First-principles data

When the (100) facet of monoclinic LaEr3S6 (space group P21/m, No. 11) (terminated by S over Er and S, from the bulk band edges) is calculated with hybrid DFT (HSE06) (remark: 4f levels left out), the conduction band minimum below the vacuum level is 3.89 eV.

We ran r2SCAN with HSE06 band edges on H_i in orthorhombic potassium triniobate (space group Cmcm, No. 63) (in the growth that favours it most) (remark: further charges may be stable) and found that its formation energy ΔE_f with the Fermi level at the center of the bandgap is -0.64 eV.

We ran DFT (r2SCAN) on the (1-10) facet of triclinic Sr(AsF6)F (space group P-1, No. 2) (terminated by F over F and F, from the bulk band edges) and found that its ionisation energy is 9.73 eV.

When the (100) facet of tetragonal TmZnSn2 (space group P4/nmm, No. 129) (terminated by TmZnSn2 over TmZnSn2) is calculated with DFT (r2SCAN), the WF is 4.00 eV.

When Ta_i diffusion in Ti3P-type Ta3Si (path: the easiest that leads in all three directions) is calculated with r2SCAN on a learned potential's paths, the 3D migration barrier is 1.00 eV.

We ran DFT (r2SCAN) on the (001) facet of triclinic Ga(SO4)F (space group P-1, No. 2) (terminated by half a plane of Ga over O, from the bulk band edges) and found that its ionisation energy is 9.61 eV.

When N on O's site next to interstitial Cu in monoclinic HfO2 (space group P21/c) is calculated with hybrid DFT (HSE06) (remark: the host may rearrange around N_O–Cu_i(-2)), the net magnetic moment of the defect with charge -2 is 0 Bohr magnetons.

When Al_Zn in monoclinic CdZnSe2 (space group Cm, No. 8) (site 2a at 0.49 0 0.48, in the growth that favours it most) is calculated with r2SCAN+rVV10 with HSE06 band edges, the formation energy at the VBM for charge state +1 is -1.35 eV and the formation energy at the VBM for charge state 0 is 0.48 eV.

We ran r2SCAN with HSE06 band edges on Mg_Lu in triclinic lutetium pyrogermanate (space group P-1, No. 2) (site 2i at 0.23 0.45 0.24, in the growth that favours it most) (remark: further charges may be stable) and found that its formation energy at the VBM for charge state +1 is 1.92 eV, its formation energy at the VBM for charge state 0 is 1.59 eV and its formation energy at the VBM for charge state -1 is 2.97 eV.

We ran r2SCAN+rVV10 on dilute Y_Sn in α-stannous oxide (space group P4/nmm, No. 129) (remark: with a chemical potential of 0.0 eV for the replaced atom) and found that its solution energy relative to the elemental solute is -3.54 eV.

When the (31-2) facet of monoclinic bismuth diselenide (space group C2/m, No. 12) (terminated by Se over Se, Se and Bi, from the bulk band edges) is calculated with hybrid DFT (HSE06), the ionisation energy is 5.32 eV.

We ran hybrid DFT (HSE06) on SnGe2F8 (space group C2/m) and found that its computed E_g (1L) is 4.90 eV.

We ran DFT (r2SCAN) on the F_i-La_Ca complex in α-calcium fluoride (remark: the host may rearrange around La_Ca–F_i(-1)) and found that its pair binding energy (energy cost of separating the pair) for La_Ca⁰ + F_i⁻ → (La_Ca-F_i)⁻ is 0.41 eV.

We ran hybrid DFT (HSE06) on the (10-1) facet of monoclinic rubidium ozonide (space group P21/c, No. 14) (terminated by O over Rb, from the bulk band edges) and found that its ionisation energy is 5.98 eV.

We ran r2SCAN+rVV10 with HSE06 band edges on La_Sr in hexagonal Ba3Sr3Sb2N2 (space group P63/mmc, No. 194) (in the growth that favours it most) and found that its formation energy at the VBM for charge state +1 is -0.66 eV and its formation energy at the VBM for charge state 0 is 0.68 eV.

We ran r2SCAN+U on the (10-10) facet of hexagonal Zn2Mo3O8 (space group P63mc, No. 186) (terminated by half a plane of O over O) and found that its γ_surf is 1.93 J/m^2.

When the (01-12) surface of Ba3MgNb2O9 (space group P-3m1) (ending in half a plane of O over BaNbO, from the bulk band edges) is calculated with hybrid DFT (HSE06), the ionisation energy is 6.40 eV.

When migration of the Zn_Ga–V_Ga pair in wurtzite gallium(III) nitride (q=-4) is calculated with RPA+ on r2SCAN's orbitals (remark: The guest and the vacancy have formal charges of one sign, so they may repel, and be kept together only by the definition; this method missed its lab check), the migration energy barrier E_m within the (0 0 1) plane is 2.24 eV.

When the (101) facet of anti-Ruddlesden-Popper Ca4Sb2O (terminated by half a plane of CaO over Ca, from the bulk band edges) is calculated with r2SCAN+rVV10, the conduction band minimum below the vacuum level is 1.68 eV.

When P_S in tetragonal CuIn2PS2 (space group I-4m2, No. 119) (in the growth that favours it most) is calculated with r2SCAN with HSE06 band edges (remark: further charges may be stable), the formation energy at the VBM for charge state -1 is 1.40 eV.

When a random solid solution of Ca0.375Y0.625VO3 (space group Pnma, No. 62) is calculated with r2SCAN+U, the ΔE_mix is -3.2 meV per atom, the Ω (regular solution model) is -0.068 eV per shared site, the net spin magnetic moment per atom is 0.33 μ_B/atom, the density ρ is 5.08 g/cm3 and the relative volume of mixing ΔV_mix/V_Vegard is -0.1 %.

When V_Ca in orthorhombic Ca2Al2Hf2O9 (space group Pbcn, No. 60) is calculated with r2SCAN with HSE06 band edges, the ZPL energy for electron capture by the -1 charge state is 4.90 eV, the relaxation energy E_rel (electron capture, initial charge -1) is 1.35 eV, the ⟨ħω⟩ (e⁻ capture, initial q = -1) is 61 meV, the lower bound on the Huang–Rhys factor S for electron capture in charge state -1 is 22.1, the classical energy barrier to non-radiative electron capture by the defect in charge state -1 is 2.34 eV and the luminescence band maximum for radiative capture of an electron by the defect with charge -1 is 3.55 eV.

When the (110) facet of orthorhombic NaHoGeO4 (space group Pnma, No. 62) (terminated by 2 O over GeO2) is calculated with DFT (r2SCAN) (remark: 4f levels left out), the energy of occupied surface states above the valence band maximum is 1.66 eV, the empty surface state depth below E_C is 0.59 eV and the isotropic surface stress f (tensile positive) is -0.5 N/m.

We ran hybrid DFT (HSE06) on the C_N-B_Si complex in beta-silicon nitride (space group P63/m, No. 176) and found that its pair binding energy (energy cost of separating the pair) for B_Si⁰ + C_N⁺ + h⁺ → (B_Si-C_N)²⁺ is 1.36 eV, its pair binding energy (energy cost of separating the pair) for B_Si⁰ + C_N⁺ → (B_Si-C_N)⁺ is 1.21 eV, its pair binding energy (energy cost of separating the pair) for B_Si⁻ + C_N⁺ → (B_Si-C_N)⁰ is 0.86 eV, its pair binding energy (energy cost of separating the pair) for B_Si⁻ + C_N⁰ → (B_Si-C_N)⁻ is 0.31 eV and its pair binding energy (energy cost of separating the pair) for B_Si⁻ + C_N⁻ → (B_Si-C_N)²⁻ is -0.76 eV.

We ran hybrid DFT (HSE06) on In migration by the interstitial mechanism in HfZrO4 (space group Pc) (ordered ferroelectric, charge +3) (remark: r2SCAN's barrier changed by +0.40 eV from the smaller supercell to the larger, so it may not be converged in the cell's size) and found that its E_m along [1 0 0] is 2.29 eV.

When N_i in orthorhombic Sr2PO3N (space group Pnma, No. 62) (in the growth that favours it most) is calculated with r2SCAN with HSE06 band edges, the formation energy ΔE_f with the Fermi level at the center of the bandgap is 3.92 eV.

We ran r2SCAN+U on the (001) facet of triclinic Sr2Ni(SeO3)3 (space group P-1, No. 2) (terminated by O over Se, O, O and O, from the bulk band edges) and found that its ionisation energy is 7.10 eV.

We ran r2SCAN on a learned potential's paths on S vacancy diffusion in rock salt scandium monosulfide (space group Fm-3m, No. 225) (path: the easiest) and found that its migration energy ΔE_m is 2.30 eV.

When Y_Ce in triclinic CeHf3O8 (space group P-1, No. 2) (in the growth that favours it most) is calculated with r2SCAN with HSE06 band edges, the formation energy at the VBM for charge state +1 is 1.04 eV, the formation energy at the VBM for charge state 0 is 1.08 eV and the formation energy at the VBM for charge state -1 is 2.01 eV.

When Si on P's site in wurtzite BP (space group P63mc) is calculated with r2SCAN with HSE06 band edges, the (0/-) acceptor level above the valence band is 0.08 eV and the (0/-) acceptor level below the conduction band is 1.63 eV.

When N on Te's site in rock-salt SrTe (space group Fm-3m) (in the growth that favours it most) is calculated with r2SCAN+rVV10 with HSE06 band edges (remark: further charges may be stable), the formation energy at the VBM for charge state +2 is 1.80 eV, the formation energy at the VBM for charge state +1 is 2.22 eV, the formation energy at the VBM for charge state 0 is 2.56 eV and the formation energy at the VBM for charge state -1 is 3.49 eV.

When V_O in LiNbO3-type zinc metagermanate is calculated with r2SCAN with HSE06 band edges (remark: further charges may be stable), the zero-phonon energy for hole capture at a centre of charge 0 is 2.61 eV, the Franck–Condon shift for hole capture at charge 0 is 1.29 eV, the mean energy of the phonons coupled to hole capture by a centre of charge 0 is 42 meV, the Huang–Rhys factor (lower bound) for hole capture in the 0 charge state is 30.6, the classical energy barrier for hole capture by multiphonon emission at charge 0 is 0.34 eV and the luminescence band maximum for radiative capture of a hole by the defect with charge 0 is 1.32 eV.